Simulation summary

Crystal, System, Functional, Result
second intermediate in the aqueous cleavage of the Si-O bond of Si(NH2)3-OSiH3 (a cluster model of silicon oxynitride) by water (helped by H3PO4), "3 further explicit waters, etchant at 1 mol/L, associative path; at this point: adduct", B3LYP-D4/C-PCM, Si-O distance (bond to the leaving group) 1.696 Å
second transition state in the aqueous cleavage of the Si-O bond of Si(OH)3-OSiH3 (a cluster model of SiO2) by HF with acetic acid, "3 further explicit waters, etchant at 1 mol/L, its parts already together, associative path; at this point: H transfer", B3LYP-D4/C-PCM, Si-O distance (bond to the leaving group) 1.658 Å; magnitude of the imaginary frequency 468 cm-1